Simulation summary

substitutional nitrogen (N_O) near the interface in an amorphous HfO₂-on-In₃GaZn₂O₈ stack, both layers amorphous (interface 1, depth 6.4 Å into a-In₃GaZn₂O₈, CN(Ga) = 1, CN(In) = 2, CN(Zn) = 1) was studied in DFT-HSE06 (remark: one site in one model; a metastable level; includes a wider rearrangement of the stack; this method missed its lab check; includes rebonding), where its vertical level above valence band of amorphous In3GaZn2O8 (charge +3 to +2) equals 2.62 eV, its relaxation energy after the vertical transition (charge +3 to +2) equals 1.47 eV, its vertical level above valence band of amorphous In3GaZn2O8 (charge +2 to +3) equals -0.04 eV, its relaxation energy after the vertical transition (charge +2 to +3) equals 1.19 eV and its mass-weighted displacement ΔQ between the charge states (+3/+2) equals 4.8 amu^½ Å.